First-principles data

We ran HISS on the (11-20) surface of Rb4KH5 in R-3m (4.1 Å film) and found that its electron affinity is 0.75 eV. When the (11-20) facet of vanadium(III) sulfide in R-3c (8.4 Å thick film) is calculated with r2SCAN (remark: doubtful: the cells may be in different spin or electronic states, so their differences needn't come from the stated change), the workfunction is 5.31 eV. When Al₄Sb₃P in P-43m is calculated with PBEsol, the signed birefringence (n_ε − n_ω) is 0.000. When Pb₄ZnCdSn₂Te₈ in I4/mmm is calculated with HSE06 (remark: doubtful: it includes the strain energy of another functional's geometry), the formation energy from the elements is -0.34 eV per atom. We ran r2SCAN on a two-dimensional (2D) nanosheet of Ti₂MoS₆ (titanium molybdenum sulfide) and found that its formation energy from the elements is -1.13 eV per atom. We ran r2SCAN on the Ca-Mg-Zn-In compound Ca₄Mg₆ZnIn₃ in P1 and found that its formation energy from the elements is -0.27 eV per atom. When Ag substituting for Zn (site 1 of 2) in Mg3Cd2Zn2O7 in Cm (1 in 6) is calculated with DD-RSH-CAM, the theoretical energy separation between the highest filled and lowest empty states is 2.843 eV, the net spin magnetisation per cell is 1 Bohr magnetons and the largest on-site spin moment is 0.413 Bohr magnetons. We ran HSE06 on the (010) surface of LiPoO2Br in P21/m (8.2 Å film) and found that its ionization energy is 7.15 eV. When the point defect Ge_O (site 1 of 3) in tantala in Pmmn (Ge doping level: 2.5%) is calculated with r2SCAN, the lattice parameter along the a axis is 3.824 Å, the lattice constant b is 13.26 Å, the c lattice constant is 3.875 Å, the average nearest-neighbor distance at the 2-coordinate dopant site is 2.386 Å and the lattice volume change on a per-atom basis is 1.589 %. When the (100) facet of Hf-Pd-Ga compound HfPdGa₂ in Pnma (13.0 Å thick film) is calculated with rev-vdW-DF2, the workfunction is 4.49 eV. When Ge13C in I-4m2 is calculated with GFN1-xTB (tight binding), the N(E) within ~0.4 eV of E_F is 0.093 states/eV per atom. We ran vdW-DF-C09 on LaY₄Bi₄Sb (lanthanum yttrium bismuth antimonide) in Immm and found that its N(E) within ~0.4 eV of E_F is 0.183 states/eV per atom.